DFT results

U2SbAsSe2 (space group P21/m)
functional: DFT-PBEsol
unit-cell edge length a: 8.020 Å
b lattice parameter: 3.991 Å
c lattice constant: 8.321 Å
crystallographic density D_x: 10.36 g/cm3
mean nearest-neighbour distance: 2.846 Å
∠(a, c) of the conventional cell: 90.43 °

trigonal La-Ag-In compound La2AgIn3 (11-20) (space group P3m1), 4.9-Å-thick slab
functional: DFT-HSE06
calculated E_gap: 0.0 eV